Calculated properties

Task: estimate the PET-OMat-S (machine-learned potential) result for In2GaP3 in C2/m.
Answer: lowest q = 0 optical phonon frequency ν_opt (minus sign if imaginary) -28.39 cm^-1

Task: estimate the MACE-MPA-0 (machine-learned potential) result for PdLi8 in I4/mmm.
Answer: lowest q = 0 optical phonon frequency ν_opt (minus sign if imaginary) 129.4 cm^-1

Task: estimate the PBEsol result for ScMnPb in P4/nmm.
Answer: lowest q = 0 optical phonon frequency ν_opt (minus sign if imaginary) 56.32 cm^-1

Q: What does PBEsol give for AuAg2Sn4 in C2/m?
A: The lowest q = 0 optical phonon frequency ν_opt (minus sign if imaginary) is 40.75 cm^-1.

Q: What does PBEsol give for SrFe2O4 in Imma?
A: The lowest q = 0 optical phonon frequency ν_opt (minus sign if imaginary) is -189.3 cm^-1.

Q: What does MACE-MPA-0+D3(BJ) (machine-learned potential) give for BaCaTi2O6 in Pmm2?
A: The lowest q = 0 optical phonon frequency ν_opt (minus sign if imaginary) is -48.37 cm^-1.

Task: estimate the PET-OMat-S (machine-learned potential) result for Sn3Ge2Si7 in Cm.
Answer: lowest q = 0 optical phonon frequency ν_opt (minus sign if imaginary) 34.20 cm^-1

Q: What does PBEsol give for FeSn2TaO8 in Immm (remark: not the ground state)?
A: The lowest q = 0 optical phonon frequency ν_opt (minus sign if imaginary) is 61.98 cm^-1.

Task: estimate the PET-MAD-S 1.6+D3(BJ) (machine-learned potential) result for Ga4PAsBiSb in Pm.
Answer: lowest q = 0 optical phonon frequency ν_opt (minus sign if imaginary) 41.62 cm^-1

Q: What does PET-OMat-S (machine-learned potential) give for Sr3Au2Fe2O5Se2 in I4/mmm?
A: The lowest q = 0 optical phonon frequency ν_opt (minus sign if imaginary) is -61.86 cm^-1.

Q: What does PET-OMat-S (machine-learned potential) give for EuAg2Ga2 in I4/mmm?
A: The lowest q = 0 optical phonon frequency ν_opt (minus sign if imaginary) is 58.27 cm^-1.

Q: What does GFN1-xTB (tight binding) give for ordered Ta0.1Nb0.9 in P4/mmm?
A: The lowest q = 0 optical phonon frequency ν_opt (minus sign if imaginary) is 41.73 cm^-1.

Task: estimate the LDA result for MgRuCo2C in P4/mmm (remark: doubtful).
Answer: lowest q = 0 optical phonon frequency ν_opt (minus sign if imaginary) 117.0 cm^-1

Task: estimate the PET-OMat-S (machine-learned potential) result for Nb4ZrB6 in Cmmm.
Answer: lowest q = 0 optical phonon frequency ν_opt (minus sign if imaginary) 136.0 cm^-1

Task: estimate the MACE-MPA-0 (machine-learned potential) result for Cu2InO4 in I4_1/a.
Answer: lowest q = 0 optical phonon frequency ν_opt (minus sign if imaginary) 106.4 cm^-1

Task: estimate the PBEsol result for Au2CuSn in Fm-3m (at 6 GPa).
Answer: lowest q = 0 optical phonon frequency ν_opt (minus sign if imaginary) 91.54 cm^-1

Task: estimate the PET-MAD-S 1.6 (machine-learned potential) result for Ca4ZnS5 in R-3m.
Answer: lowest q = 0 optical phonon frequency ν_opt (minus sign if imaginary) 32.46 cm^-1

Task: estimate the CHGNet 0.3.0 (machine-learned potential) result for wurtzite ZnS in P63mc (-1.5% biaxial strain in the (11-20) plane).
Answer: lowest q = 0 optical phonon frequency ν_opt (minus sign if imaginary) 86.08 cm^-1

Q: What does SevenNet-l3i5 (machine-learned potential) give for Ca4N4ClF in C2?
A: The lowest q = 0 optical phonon frequency ν_opt (minus sign if imaginary) is 33.29 cm^-1.

Task: estimate the MACE-MPA-0 (machine-learned potential) result for K2IrBr5 in P4/mmm.
Answer: lowest q = 0 optical phonon frequency ν_opt (minus sign if imaginary) -39.13 cm^-1

Q: What does Stillinger-Weber (force field) give for CdZn5S4Te2 in R3?
A: The lowest q = 0 optical phonon frequency ν_opt (minus sign if imaginary) is 85.41 cm^-1.

Q: What does MACE-MPA-0 (machine-learned potential) give for LaPt4Al2 in I4/mmm?
A: The lowest q = 0 optical phonon frequency ν_opt (minus sign if imaginary) is -66.35 cm^-1.

Task: estimate the MACE-MPA-0 (machine-learned potential) result for La4Si2O in I4/mmm.
Answer: lowest q = 0 optical phonon frequency ν_opt (minus sign if imaginary) 37.51 cm^-1

Task: estimate the PET-MAD-S 1.6 (machine-learned potential) result for SnCd2STe2 in Imm2.
Answer: lowest q = 0 optical phonon frequency ν_opt (minus sign if imaginary) -67.57 cm^-1